Compound & Space group & System & Functional & Remark & Result \\
\hline
LiBiF4(101) surface & I4_1/a & 9.6 Å film & r2SCAN & - & theoretical band gap E_g 5.52 eV \\
CdI2 & R-3m & sheet, 1 layer & LDA & - & E_vac − E_VBM 6.37 eV \\
SrAuAs(110) surface & I4_1md & 6.2 Å film & LDA & doubtful: it includes the strain energy of another functional's geometry & surface energy 0.73 J/m² \\
Ir2ZnGa & Cmmm & - & r2SCAN & - & bulk modulus B_0 241 GPa \\
Cd3HgS2Se2 & R3m & - & HSE12 & - & theoretical band gap E_g 1.42 eV \\
Pb4SnSSe4(100) surface & I4/m & 4.8 Å film & r2SCAN & - & surface energy 0.41 J/m² \\
CaPd2Sn & P63/mmc & - & r²SCAN+D3(BJ)-ATM & - & formation enthalpy -0.77 eV per atom \\
AsOF & Pna2_1 & V_F[0], 24-atom cell & GW (G0W0 from r²SCAN) & doubtful & theoretical width of the largest electronic gap close to E_F 3.714 eV \\
hexagonal YH3O3(0001) surface & P6_3/m & 8.7 Å film & N12-SX & - & theoretical direct gap E_g,dir 5.368 eV \\
Pt5Zn3 & Cmmm & V_Zn[0] (next to 10 Pt and 2 Zn), 32-atom cell & r2SCAN & - & DOS near E_F (about ±0.4 eV) 0.521 states/eV per atom \\
MgZnGe3O8 & Cm & - & HSE06 & - & theoretical width of the largest electronic gap close to E_F 4.805 eV; theoretical E_LUMO − E_HOMO 4.805 eV \\
In2AlTe4 & I-42m & Zn_In, 1 in 8 & r2SCAN & - & DOS near E_F (about ±0.4 eV) 0.323 states/eV per atom \\
Ba2RhNi(11-20) surface & R3m & 4.2 Å film & BEEF-vdW & - & net magnetization 0.17 μ_B/atom \\
Ta2MoSi2(100) surface & P4/mbm & 6.5 Å film & HSE03 & - & theoretical band gap E_g 0.20 eV \\
IrRh8 & I4/mmm & (001) surface, 5.7 Å film & r²SCAN+D3(BJ)+SOC & - & DOS near E_F (about ±0.2 eV) 1.417 states/eV per atom \\
La2Ni2Ga & Cmmm & Ni_Ga[0], 30-atom cell, from the pure elements & SOGGA & doubtful: it includes the strain energy of another functional's geometry & formation energy E_f 1.45 eV \\
Bi2InS4I(010) surface & C2/m & 3.9 Å film & PBEsol & - & conduction band minimum below the vacuum level 4.10 eV \\
Ge3N4 & - & film with its surfaces parallel to the (0001) planes, about 8 Å thick, with Sb for the outermost N & HSEsol & - & E_vac − E_VBM 5.72 eV \\
Sr3Fe3Si2SbO14 & P321 & Ni_Fe, 1 in 6 & sX-LDA & not the ground state & theoretical width of the largest electronic gap close to E_F 3.866 eV; theoretical E_LUMO − E_HOMO 3.866 eV; total spin moment per cell 28 μB; maximum spin magnetic moment on a single atom 4.493 μB \\
Ga5Al3P3As5 & P3m1 & Si_Ga (site 1 of 5), 1 in 15 & PBEsol & - & theoretical E_LUMO − E_HOMO 0.000 eV \\
TiRuFeAl & F-43m & (110) surface, 8.4 Å film & LDA & - & work function φ 4.59 eV \\
CsRb3TeSSe4 & Cm & - & PBEsol & - & formation enthalpy -0.81 eV per atom \\
Ba2Pt3AgSn4 & P-4m2 & Zn substituting for Sn (site 1 of 3), 1 in 16 & r2SCAN & - & DOS near E_F (about ±0.4 eV) 0.492 states/eV per atom \\
portlandite (CaH2O2) & - & Ca_i[0], 45-atom cell & r²SCAN+D3(BJ) & - & maximum atomic displacement in the host lattice 1.958 Å \\
La2ZnGe & Fm-3m & Gd substituting for La, 1 in 16 & PBEsol & - & substitution energy E_sub -0.01 eV \\
Mg3Zn5S5Te3 & P3m1 & neutral Zn vacancy (site 3 of 5), 48-atom cell & r2SCAN & doubtful: the moment doesn't fit the electron count, so bands are partly filled on this k-mesh & theoretical width of the largest electronic gap close to E_F 1.339 eV; theoretical E_LUMO − E_HOMO 0.000 eV \\
MoMn2B4(100) surface & Immm & 4.5 Å film & HSE06 & - & DOS near E_F (about ±0.2 eV) 0.202 states/eV per atom; spin polarization near E_F 21.89 %; maximum spin magnetic moment on a single atom 3.311 μB \\
Na & Im-3m & Ti substituting for Na, 1 in 32 & PBEsol & - & DOS near E_F (about ±0.4 eV) 0.581 states/eV per atom; spin polarization near E_F 19.21 %; maximum spin magnetic moment on a single atom 2.474 μB \\
Li2PbGeS2Se2 & P2 & - & PBEsol & - & theoretical density 4.913 g/cm3; mean nearest-neighbor separation 2.422 Å; a-axis lattice constant 6.697 Å; cell parameter along the b axis 6.701 Å; unit-cell edge length c 7.769 Å; cell angle beta (conventional cell) 90.06 degrees \\
GdBiO4 & P21/c & (001) surface, 3.9 Å film & PBEsol & - & surface energy 0.97 J/m² \\
ordered Zr0.5Ti0.5Se2 & P2/m & Pt_Ti, 1 in 4 & PBEsol & doubtful: it includes the strain energy of another functional's geometry & substitution energy E_sub 2.82 eV \\
Ba3Pt7Sn2 & C2/m & V_Sn[0], 36-atom cell & HISS & - & DOS near E_F (about ±0.4 eV) 0.314 states/eV per atom \\